Computed values

Crystal; Space group; Theory; Formation energy [eV per atom]
K3PtH5; P4/mbm, tetragonal; r2SCAN; -0.44
MgPdBi; F-43m, cubic; r2SCAN; -0.50
NbVF6; Fm-3m, cubic; r2SCAN+U; -3.17
TlNp2Cl7; C2/m; r2SCAN+U; -2.14
CsLiSnSe2; C2/m; r2SCAN+rVV10; -1.05
Li4MnHfO6; C2, monoclinic; r2SCAN+U; -2.61
Rb2NaTlF6; C2/m, monoclinic; r2SCAN; -2.67
K3SeF; Pm-3m, cubic; r2SCAN+rVV10; -1.98
EuCuScTe3; Cmcm, orthorhombic; r2SCAN+rVV10; -1.29
Cs3CaCr2Br9; P-3m1; r2SCAN+U+rVV10; -1.69
Ba5PdAu2O; Cmc21, orthorhombic; r2SCAN; -1.08
BaIrBi2; Cmcm; r2SCAN+rVV10; -0.52
Ta2NiGe; P21/m; r2SCAN; -0.35
V12P7; P-6, hexagonal; r2SCAN; -0.92
CsTl3Br8; P-3m1, trigonal; r2SCAN+rVV10; -0.83
TiNi3Zn2; P4/mmm; r2SCAN; -0.30
ScTiAl4; F-43m, cubic; r2SCAN; -0.45
Mg2Zn2Ga7; C2/m, monoclinic; r2SCAN; 0.01
CaZrRh4; F-43m; r2SCAN; -0.55
Ti3RhPd2; Pmmm, orthorhombic; r2SCAN; -0.60
Pd2CuZn9; P-1, triclinic; r2SCAN; -0.21
Sc8CuSe3; Pm, monoclinic; r2SCAN; -0.96
Rb2ThBr4Cl2; C2/m, monoclinic; r2SCAN+rVV10; -2.17
TaNb3Cr8; P3m1, trigonal; r2SCAN; 0.14
NiCr15O24; R3, rhombohedral; r2SCAN+U; -2.28
Cs2NiAuBr6; I4/mmm, tetragonal; r2SCAN+U+rVV10; -1.07
KTlPu2Cl8; P2/m, monoclinic; r2SCAN+rVV10; -2.24
FeVSe2; P21/c, monoclinic; r2SCAN+rVV10; -0.66
DyH2I; R-3m, rhombohedral; r2SCAN+rVV10; -1.07
Li2PmSmSe4; P2/m, monoclinic; r2SCAN; -1.94
Hf5Co2Ir; I4/mcm, tetragonal; r2SCAN; -0.42
Rb4Pm3HoS8; R-3m; r2SCAN+rVV10; -2.15